HISS run on Ge•(Si₂Ge) dangling bond near the relaxed Si₀.₇₅Ge₀.₂₅(001)/SiO₂ boundary, 0.9 Å into the Si0.75Ge0.25 from interface 1, total charge +1, reaction: Ge-H + H on an anion → bare Ge + H2 (remark: one path at one site in one model; the reactants have a lower arrangement; the same calculation in HSE06 missed its lab check) finished: forward barrier = 0.40 eV, reaction energy (final less initial state) = -0.07 eV
HISS run on threefold-coordinated Si with two C and one N neighbours and an unpaired dangling bond, near the nitrided SiO2/4H-SiC(11-20) interface, 0.6 Å into the 4H-SiC from interface 2, total charge 0, reaction: Si-H + HF → Si-F + H2 (remark: one path at one site in one model; not checked against measurements) finished: forward barrier = 1.52 eV, reverse barrier = 2.17 eV, reaction energy (final less initial state) = -0.64 eV
DFT (r2SCAN) run on O vacancy near the amorphous Al₂O₃/amorphous InGa₃Zn₂O₈ interface, 2.6 Å into the amorphous InGa3Zn2O8 from interface 1, total charge 0, reaction: the O vacancy + H2 → 2 H on its cations (remark: one path at one site in one model; not checked against measurements) finished: forward barrier = 1.05 eV, reverse barrier = 1.16 eV, reaction energy (final less initial state) = -0.12 eV
r2SCAN+rVV10 run on twofold-coordinated N with a dangling bond (bonded to two Si) near the Si₃N₄/Si(001) interface, 0.1 Å into the Si from interface 2, total charge 0, reaction: N• + H2 → N-H + H (remark: one path at one site in one model; the released atom ends up bonded, not free; not checked against measurements) finished: forward barrier = 0.03 eV